DFT results

Task: estimate the r2SCAN+rVV10 with HSE06 band edges result for Nd on Tl's site in TlNdS2 (R-3m) (in the growth that favours it most) (remark: further charges may be stable).
Answer: midgap formation energy 1.39 eV